Crystal  Symmetry  System  Theory  Remark  Result
added Al atom in a-Na2Si2O5  -  in the 0 charge state, mean over the most stable site of each cell  r2SCAN  this method missed its lab check; a learned potential made the glass; charge or spin leaves the guest in some cells  shortest interatomic distance from Al 1.75 Å
an extra Al atom in amorphous Al2SiO5  -  charge +1, mean over cells' lowest sites  r2SCAN  this method missed its lab check; a learned potential made the glass  shortest interatomic distance from Al 1.75 Å
Al interstitial in a-SiBCN with 8% H  -  in the +3 charge state, mean over the most stable site of each cell  r2SCAN  this method missed its lab check; the glass is a bond-switching model; the guest binds to a flaw of the glass in some cells  shortest interatomic distance from Al 1.82 Å
single Al impurity atom in glassy SiOₓ with x = 1.75  -  in the +2 charge state, mean over the most stable site of each cell  r2SCAN  this method missed its lab check; the glass is a bond-switching model  shortest interatomic distance from Al 1.89 Å
added Al atom in a-LaAlO3  -  in the +1 charge state, mean over the most stable site of each cell  r2SCAN  this method missed its lab check; a learned potential made the glass  shortest interatomic distance from Al 1.75 Å
SiC  P63mc, #186  Al dopant on the Si sublattice at the C core of the 90° Shockley partial on the basal plane, 4H polytype, Burgers vector 1/3⟨1-100⟩, line along ⟨11-20⟩, glide plane (0001), core structure: glide set, with the double-period reconstruction, one defect per 12.3 Å of line  r2SCAN  -  dNN(Al) at the dislocation core, q = -1 1.99 Å; Löwdin atomic charge of Al at the dislocation core (defect charge state -1) 0.83 e; separation between the most favourable binding site and the centre of the dislocation core in charge state -1 3.6 Å; percentage excess in Voronoi volume, in the pristine core, at its preferred site in charge state -1 6.5 %
added Al atom in a-ZrSiO4  -  in the +3 charge state, mean over the most stable site of each cell  r2SCAN  this method missed its lab check; a learned potential made the glass  shortest interatomic distance from Al 1.72 Å
an extra Al atom in amorphous Ta2O5  -  charge +3, mean over cells' lowest sites  r2SCAN  this method missed its lab check; a learned potential made the glass  shortest interatomic distance from Al 1.76 Å